DFT results

1. rhombohedral LuBiC3N6 (space group R3, rhombohedral), under biaxial strain of -2% in the (0001) plane: DFT-HSE06 (remark: doubtful) mh* (harmonic average over directions) 2.380 m_0
2. monoclinic Pb3Sb2O8 (space group C2/m, monoclinic): r²SCAN+rVV10 mh* (harmonic average over directions) 1.381 m_0